DFT results

Ag2SrSnCl6 (space group R3) was studied in DFT (PBEsol), where its bulk modulus equals 35 GPa.